First-principles data

We ran r²SCAN with semicore states on a Zn atom (bonded to 4 O at 1.94 to 2.17 Å) in amorphous In-Zn oxide (In:Zn = 1:3) (defect-free, quenched sample 5) (remark: such values missed their lab check; a learned potential made the glass) and found that its nuclear quadrupole coupling constant C_Q of ⁶⁷Zn is 28.1 MHz.
We ran LAK on r²SCAN geometries on an O atom (bonded to 2 In and 1 Zn; to 3 In and 1 Zn without the defect; 3.06 Å from the defect) at an O vacancy with one H 2.5 Å away (charge -1; as H on metal; the missing O was bonded to 3 In and 1 Ga; the metals nearest to the vacant site are Ga at 1.6 Å, In at 2.1 Å, In at 2.2 Å, In at 2.4 Å and In at 3.6 Å) in amorphous oxide with a metal composition of In:Ga:Zn = 10:1:1 (remark: such values missed their lab check; a learned potential made the glass; the structure isn't a minimum in HSE06; metals trap two of the electrons, and in HSE06 such forms are almost never as stable as charge +1) and found that its NQCC C_Q for ¹⁷O is 1.32 MHz.
When a Cl atom (bonded to 3 Rh of the surface) of reacted SiHCl3 (split into Cl2Si (on Rh), H (on Rh) and Cl (on Rh)) on bare Rh(111) slab (areal coverage of 1.01 per square nanometer) is calculated with RPBE ΔSCF on r²SCAN+rVV10 geometries (remark: not checked against measurements; other products may be lower), the Cl 2p3/2 BE shift (after adding the work function of the surface without adsorbates, reference: Cl attached to Si in SiHCl₃ vapor) is -2.86 eV.
When zinc-doped germanium (Fd-3m) with a substitutional dopant concentration of 3.4×10²⁰ cm⁻³ (0.781 at.%) (periodic dopants in the neutral charge state, undoped r2SCAN lattice vectors, spin-orbit effects omitted, bottom of the conduction band taken at L) is calculated with LAK on r²SCAN geometries (remark: not checked against measurements), the theoretical host bandgap before doping is 0.754 eV.
When the reaction HCHO* → HCO* + H* on Ru(0001) precovered with 1.9 (Cp) per nm² (1.59 nm² cell) is calculated with harmonic transition-state theory on rev-vdW-DF2 (remark: this method missed its lab check on clean surfaces' barriers; any barrier to entering the layer is left out; may be too fast, as any rise to the separated fragments isn't counted; a reactant or product has no intact minimum), the log10 of the reactive sticking probability at 300 °C, assuming no blocking by the layer is 0.0.
When migration of the vanadium interstitial in NiSi in Pnma, #62 (lattice parameters b < a < c) is calculated with r2SCAN, the q_Bader(V) at the transition state is 1.06 e, the magnetic moment of V at the transition state is 1.49 μB, the relaxation volume ΔV_rel at the transition state is 18.6 Å^3, the shortest V–Ni separation in the transition-state geometry is 2.31 Å and the shortest V–Si separation in the transition-state geometry is 2.41 Å.
When co-substituted orthorhombic Hf₀.₅Zr₀.₅O₂ (space group Pbcn, No. 60) with 6.25% Sc occupancy of the cation sites and 3.12% Cl occupancy of the anion sites (zero stress, one Hf₁₅Zr₁₅Sc₂O₆₂Cl₂ special quasirandom structure (SQS)) is calculated with PBEsol (remark: not checked against measurements), the relative energy (polar Pca2_1 phase = 0) is 55.5 meV per formula unit.
When a Zn atom (bonded to 4 O; 2.54 Å from the defect) at interstitial H (charge -1; as a hydroxyl; nearest metals Zn at 2.2 Å, Zn at 2.4 Å, Zn at 2.5 Å, In at 2.7 Å and In at 2.7 Å) in amorphous In-Zn oxide (In:Zn = 1:2) is calculated with HSE06 on r²SCAN geometries (remark: such values missed their lab check; a learned potential made the glass; metals trap two of the electrons, and in HSE06 such forms are almost never as stable as charge +1; includes a lasting rearrangement of the glass), the nuclear quadrupole coupling constant C_Q of ⁶⁷Zn is 17.6 MHz.